Computed values

Sn4PdNi7Hf4 (space group P-43m) was studied in HSE06, where its V/N equals 15.5 Å³/atom.

SnHfGe2O8 (space group Imm2) was studied in r2SCAN, where its V/N equals 10.9 Å³/atom.

Co6BSiGe (space group P-6) was studied in PBEsol, where its V/N equals 10.1 Å³/atom.

WZr2Ge2 (space group P4/mbm) was studied in r²SCAN+SOC, where its V/N equals 17.8 Å³/atom.